Relaxed structures from a DFT study of Hf on Al's site in InAl3P4 (P-43m)

They can include metastable forms and reference structures, such as a clean host or a free molecule. Learned potentials proposed many of the starting structures, and made any amorphous part.

A periodic cell (Al17HfIn6P24, charge -1), relaxed in HSE06 with forces of up to 0.11 eV/Å left:
48
Lattice="-5.5794 -5.5794 5.5794 -5.5794 5.5794 5.5794 -5.5794 0 -11.1589" pbc="T T T"
P -9.701 -1.501 -7.021
P -7.194 1.315 -6.899
Al -8.331 -2.804 -5.554
In -5.529 -0.05 -5.553
In -11.106 0.025 -5.601
In -11.113 -5.545 -5.541
Al -8.406 2.822 -5.548
P -9.647 -4.101 -4.085
P -7.018 -1.469 -4.099
P -9.704 1.46 -4.088
Hf -11.4 -2.779 -2.786
Al -8.337 -0.002 -2.781
Al -2.785 -0.005 -2.8
Al -13.976 0.051 -2.755
Al -11.175 2.782 -2.786
P -7.012 -4.113 -1.452
P -9.627 -1.492 -1.475
P -7.03 1.477 -1.454
P -9.681 4.121 -1.484
P -4.11 -1.453 -1.446
P -12.598 1.447 -1.438
Al -8.318 -2.775 0.015
In -11.115 -0.053 -0.037
In -5.585 -0.001 -0.011
Al -8.366 2.805 0.001
P -9.686 -4.112 1.448
P -12.602 -1.462 1.442
P -9.713 1.466 1.44
P -7.024 4.14 1.439
P -7.025 -1.43 1.483
P -4.137 1.445 1.452
Al -11.16 -2.783 2.776
Al -5.598 -2.795 2.801
Al -2.818 -0.051 2.757
Al -13.899 0.002 2.78
Al -8.379 0.024 2.782
Al -11.135 2.792 2.801
Al -5.587 2.788 2.777
P -7.032 -4.153 4.121
P -9.709 -1.458 4.095
P -7.029 1.454 4.117
P -4.134 4.117 4.11
Al -8.4 -2.842 5.533
In -11.132 0.008 5.569
Al -8.355 2.781 5.585
P -7.208 -1.316 6.887
P -9.721 1.483 7.044
P -7.023 4.123 7.02

A periodic cell (Al17HfIn6P24, charge -1, net moment 2 μB), relaxed in HSE06 with forces of up to 0.12 eV/Å left:
48
Lattice="-5.5794 -5.5794 5.5794 -5.5794 5.5794 5.5794 -5.5794 0 -11.1589" pbc="T T T"
P -7.035 -1.446 -9.695
P -7.17 1.37 -6.95
In -11.137 -5.566 -5.553
Al -8.328 -2.804 -5.582
In -11.151 -0.007 -5.569
In -5.566 -0.009 -5.585
Al -8.418 2.791 -5.551
P -9.605 -4.16 -4.148
P -7.019 -1.457 -4.12
P -9.721 1.447 -4.092
Hf -11.233 -2.776 -2.797
Al -8.326 0.018 -2.778
Al -2.786 -0.005 -2.793
Al -11.164 2.789 -2.787
P -7.021 -4.131 -1.455
P -4.119 -1.458 -1.454
P -12.596 1.449 -1.465
P -7.003 1.487 -1.459
P -9.69 4.126 -1.467
P -9.594 -1.429 -1.422
Al -8.318 -2.779 0.022
In -11.136 -0.03 -0.028
In -5.581 -0.002 -0.009
Al -8.363 2.798 -0.004
P -9.682 -4.129 1.439
P -12.593 -1.486 1.428
P -9.712 1.466 1.443
P -7.023 4.132 1.445
P -7.022 -1.435 1.481
P -4.136 1.441 1.453
Al -11.139 -2.788 2.763
Al -5.613 -2.794 2.813
Al -13.898 -0.03 2.768
Al -8.371 0.024 2.781
Al -2.836 -0.048 2.807
Al -11.153 2.789 2.793
Al -5.588 2.782 2.785
P -7.048 -4.146 4.139
P -9.713 -1.446 4.09
P -7.034 1.457 4.134
P -4.144 4.122 4.118
P -4.151 -1.501 4.151
Al -8.415 -2.803 5.541
In -11.14 0.004 5.572
Al -8.363 2.795 5.592
P -7.197 -1.359 6.948
P -9.742 1.493 7.041
Al -8.417 0.051 8.377

A periodic cell (Al17HfIn6P24, charge +1), relaxed in DD-RSH-CAM with forces of up to 0.17 eV/Å left:
48
Lattice="-5.5794 -5.5794 5.5794 -5.5794 5.5794 5.5794 -5.5794 0 -11.1589" pbc="T T T"
P -7.133 1.382 -6.967
Al -8.323 -2.769 -5.613
In -5.537 -0.029 -5.559
Al -8.42 2.808 -5.542
P -9.613 -4.193 -4.185
P -7.027 -1.457 -4.118
P -9.718 1.453 -4.106
Hf -11.164 -2.779 -2.785
Al -2.791 -0.011 -2.791
Al -8.312 0.05 -2.807
Al -11.162 2.797 -2.789
P -7.024 -4.127 -1.456
P -4.119 -1.46 -1.459
P -12.606 1.454 -1.47
P -7.009 1.476 -1.453
P -9.691 4.111 -1.465
P -9.592 -1.388 -1.389
Al -8.311 -2.813 0.044
In -11.172 0.03 0.027
In -5.579 -0.011 -0.009
Al -8.359 2.788 -0.001
P -12.6 -1.477 1.445
P -9.69 -4.125 1.457
P -1.469 -1.464 1.463
P -7.025 -1.442 1.474
P -9.691 1.465 1.459
P -4.138 1.45 1.456
P -7.04 4.122 1.457
Al -11.143 -2.792 2.782
Al -5.6 -2.793 2.797
Al -13.898 -0.041 2.812
Al -8.37 0.003 2.79
Al -2.844 -0.042 2.768
Al -11.148 2.787 2.795
Al -5.594 2.786 2.784
P -7.053 -4.125 4.124
P -4.142 -1.481 4.134
P -9.714 -1.445 4.103
P -7.05 1.465 4.122
P -4.134 4.119 4.117
Al -8.43 -2.812 5.538
In -5.567 0.029 5.55
In -11.16 -0.011 5.583
Al -8.381 2.788 5.582
In -5.621 5.552 5.556
P -7.147 -1.385 6.968
P -9.733 1.475 7.033
Al -8.43 0.05 8.386

A periodic cell (Al17HfIn6P24, net moment 1 μB), relaxed in DD-RSH-CAM with forces of up to 0.11 eV/Å left:
48
Lattice="-5.5794 -5.5794 5.5794 -5.5794 5.5794 5.5794 -5.5794 0 -11.1589" pbc="T T T"
P -7.161 1.376 -6.982
Al -8.33 -2.793 -5.6
In -5.563 -0.007 -5.585
Al -8.411 2.786 -5.554
P -9.586 -4.199 -4.17
P -7.021 -1.456 -4.123
P -9.721 1.454 -4.105
Hf -11.165 -2.78 -2.785
Al -2.792 -0.009 -2.789
Al -8.306 0.055 -2.798
Al -11.161 2.793 -2.789
P -7.025 -4.126 -1.464
P -4.124 -1.462 -1.458
P -12.603 1.457 -1.474
P -6.992 1.489 -1.456
P -9.692 4.121 -1.468
P -9.559 -1.387 -1.41
Al -8.317 -2.793 0.029
In -11.15 0.002 -0.013
In -5.577 -0.004 0
In -0.017 -0.007 0.003
Al -8.361 2.794 -0.01
P -9.681 -4.131 1.445
P -12.58 -1.491 1.43
P -9.695 1.462 1.445
P -1.468 -1.457 1.468
P -7.027 -1.441 1.48
P -4.138 1.453 1.468
P -7.038 4.121 1.457
Al -11.128 -2.792 2.769
Al -5.614 -2.791 2.812
Al -13.887 -0.05 2.782
Al -2.855 -0.052 2.799
Al -8.371 0.013 2.79
Al -11.149 2.786 2.785
Al -5.595 2.786 2.795
P -7.06 -4.131 4.135
P -9.713 -1.444 4.099
P -7.049 1.463 4.136
P -4.14 4.119 4.125
P -4.159 -1.494 4.152
Al -8.425 -2.796 5.552
In -11.162 -0.004 5.577
In -5.591 0.001 5.588
Al -8.381 2.795 5.592
P -7.184 -1.384 6.986
P -9.749 1.488 7.039
Al -8.436 0.053 8.378

A periodic cell (Al17HfIn6P24, charge -3, net moment 2 μB), relaxed in DD-RSH-CAM:
48
Lattice="-5.5794 -5.5794 5.5794 -5.5794 5.5794 5.5794 -5.5794 0 -11.1589" pbc="T T T"
P -7.041 -1.457 -9.691
P -9.704 -1.513 -7.022
P -7.18 1.404 -6.977
Al -8.292 -2.801 -5.61
In -11.156 -0.056 -5.556
In -5.569 0.01 -5.627
Al -8.43 2.783 -5.568
In -11.145 -5.552 -5.536
P -9.545 -4.154 -4.179
P -6.997 -1.469 -4.133
P -9.712 1.427 -4.107
Hf -11.173 -2.795 -2.797
Al -8.315 0.004 -2.802
Al -2.783 -0.007 -2.803
Al -11.152 2.767 -2.801
P -7.005 -4.131 -1.465
P -4.11 -1.458 -1.46
P -12.581 1.427 -1.487
P -7.007 1.491 -1.479
P -9.683 4.117 -1.486
P -9.532 -1.444 -1.412
Al -8.299 -2.812 0.033
In -11.132 -0.068 -0.045
In -5.59 0.003 -0.02
Al -8.363 2.796 -0.018
P -9.684 -4.137 1.438
P -12.601 -1.508 1.423
P -9.704 1.456 1.425
P -7.026 4.123 1.441
P -7.013 -1.439 1.486
P -4.143 1.447 1.451
Al -11.13 -2.789 2.76
Al -5.597 -2.798 2.804
Al -13.889 -0.035 2.768
Al -8.364 0.032 2.777
Al -2.834 -0.032 2.797
Al -11.132 2.782 2.784
Al -5.593 2.775 2.785
P -7.041 -4.146 4.126
P -9.705 -1.443 4.077
P -7.024 1.447 4.138
P -4.154 4.116 4.121
Al -8.421 -2.824 5.529
In -11.129 0.004 5.573
Al -8.356 2.789 5.584
P -7.201 -1.423 6.957
P -9.717 1.49 7.043
Al -8.406 0.016 8.371

A periodic cell (Al17HfIn6P24, charge -2, net moment 3 μB), relaxed in DD-RSH-CAM:
48
Lattice="-5.5794 -5.5794 5.5794 -5.5794 5.5794 5.5794 -5.5794 0 -11.1589" pbc="T T T"
P -7.044 -1.452 -9.682
P -9.712 -1.503 -7.013
P -7.172 1.401 -6.978
In -11.16 -5.558 -5.55
Al -8.312 -2.81 -5.597
In -11.17 -0.035 -5.563
In -5.578 0.02 -5.606
Al -8.427 2.771 -5.559
P -9.574 -4.167 -4.173
P -7.012 -1.464 -4.128
P -9.72 1.433 -4.1
Hf -11.166 -2.774 -2.783
Al -8.315 0.026 -2.79
Al -2.792 -0.009 -2.791
Al -11.16 2.77 -2.79
P -7.011 -4.126 -1.456
P -4.127 -1.454 -1.453
P -12.6 1.434 -1.482
P -7.01 1.502 -1.464
P -9.698 4.128 -1.477
P -9.544 -1.409 -1.39
Al -8.316 -2.803 0.033
In -11.143 -0.029 -0.019
In -5.599 0.001 -0.008
Al -8.374 2.809 -0.013
P -9.686 -4.131 1.45
P -12.607 -1.495 1.43
P -9.701 1.469 1.443
P -7.027 -1.439 1.492
P -4.153 1.455 1.458
P -7.034 4.128 1.451
Al -11.139 -2.782 2.76
Al -5.606 -2.784 2.818
Al -13.899 -0.024 2.777
Al -8.369 0.026 2.79
Al -2.845 -0.026 2.803
Al -11.148 2.79 2.786
Al -5.596 2.791 2.795
P -7.056 -4.134 4.13
P -9.713 -1.441 4.085
P -7.037 1.466 4.142
P -4.15 4.115 4.131
Al -8.427 -2.805 5.544
In -11.139 0.001 5.581
Al -8.367 2.808 5.593
P -7.198 -1.41 6.966
P -9.731 1.501 7.045
Al -8.425 0.025 8.368

A periodic cell (Al17HfIn6P24, charge -1), relaxed in DD-RSH-CAM with forces of up to 0.11 eV/Å left:
48
Lattice="-5.5794 -5.5794 5.5794 -5.5794 5.5794 5.5794 -5.5794 0 -11.1589" pbc="T T T"
P -9.7 -1.504 -7.024
P -7.202 1.315 -6.896
Al -8.326 -2.802 -5.559
In -5.526 -0.051 -5.553
In -11.104 0.026 -5.602
In -11.116 -5.539 -5.537
Al -8.411 2.824 -5.547
P -9.633 -4.098 -4.084
P -7.019 -1.47 -4.097
P -9.702 1.461 -4.084
Hf -11.402 -2.78 -2.788
Al -8.333 -0.001 -2.78
Al -2.787 -0.005 -2.801
Al -13.979 0.052 -2.754
Al -11.176 2.783 -2.787
P -7.013 -4.11 -1.454
P -9.617 -1.497 -1.477
P -7.032 1.481 -1.454
P -9.679 4.117 -1.488
P -4.107 -1.456 -1.449
P -12.598 1.447 -1.441
Al -8.312 -2.774 0.019
In -11.116 -0.058 -0.04
In -5.585 -0.001 -0.013
Al -8.366 2.807 0.001
P -9.685 -4.108 1.45
P -12.604 -1.466 1.443
P -9.713 1.466 1.438
P -7.025 4.139 1.442
P -7.025 -1.429 1.488
P -4.138 1.446 1.455
Al -11.16 -2.782 2.778
Al -5.598 -2.796 2.801
Al -2.82 -0.051 2.757
Al -13.894 -0.001 2.783
Al -8.381 0.026 2.781
Al -11.134 2.793 2.8
Al -5.588 2.787 2.779
P -7.035 -4.152 4.118
P -9.707 -1.46 4.093
P -7.032 1.454 4.117
P -4.138 4.12 4.111
Al -8.403 -2.846 5.531
In -11.132 0.008 5.569
Al -8.355 2.78 5.585
P -7.217 -1.315 6.884
P -9.72 1.484 7.046
P -7.026 4.122 7.021

A periodic cell (Al17HfIn6P24, charge -1, net moment 2 μB), relaxed in DD-RSH-CAM with forces of up to 0.13 eV/Å left:
48
Lattice="-5.5794 -5.5794 5.5794 -5.5794 5.5794 5.5794 -5.5794 0 -11.1589" pbc="T T T"
P -7.039 -1.447 -9.692
P -7.177 1.373 -6.951
Al -8.326 -2.802 -5.584
In -11.151 -0.007 -5.567
In -5.563 -0.008 -5.587
In -11.14 -5.561 -5.549
Al -8.422 2.792 -5.55
P -9.596 -4.158 -4.144
P -7.019 -1.458 -4.12
P -9.72 1.449 -4.088
Hf -11.233 -2.778 -2.797
Al -8.323 0.019 -2.78
Al -2.786 -0.005 -2.793
Al -11.165 2.789 -2.787
P -7.021 -4.128 -1.458
P -4.116 -1.461 -1.457
P -12.598 1.452 -1.468
P -7.005 1.489 -1.462
P -9.686 4.124 -1.471
P -9.586 -1.432 -1.427
Al -8.315 -2.781 0.023
In -11.138 -0.034 -0.031
In -5.58 -0.002 -0.01
Al -8.362 2.798 -0.005
P -9.679 -4.127 1.441
P -12.594 -1.491 1.43
P -9.711 1.466 1.442
P -7.026 4.129 1.448
P -7.024 -1.436 1.483
P -4.135 1.444 1.456
Al -11.137 -2.788 2.764
Al -5.615 -2.794 2.813
Al -13.893 -0.032 2.77
Al -8.372 0.024 2.78
Al -2.838 -0.048 2.806
Al -11.152 2.789 2.792
Al -5.589 2.781 2.786
P -7.052 -4.143 4.137
P -4.15 -1.504 4.149
P -9.71 -1.448 4.088
P -7.037 1.457 4.132
P -4.145 4.123 4.118
Al -8.416 -2.804 5.542
In -11.139 0.003 5.573
Al -8.363 2.793 5.593
P -7.203 -1.36 6.951
P -9.742 1.497 7.044
Al -8.42 0.054 8.379
